Q: What does r²SCAN+rVV10 give for triclinic Tl₄GeSiSe₆ (P1)?
A: The energy separation ΔE to the next valence band is 0.04 eV.

Q: What does r²SCAN+rVV10 give for triclinic C₁₂H₁₉BO₃ (P1̄)?
A: The energy separation ΔE to the next valence band is 0.05 eV.

Task: estimate the r²SCAN+rVV10 result for monoclinic Rb₃NaCe₂Se₆ (C2/m).
Answer: energy separation ΔE to the next valence band 0.00 eV

Q: What does r2SCAN give for monoclinic Sr₂LaPaN₄ (P2/m)?
A: The energy separation ΔE to the next valence band is 0.17 eV.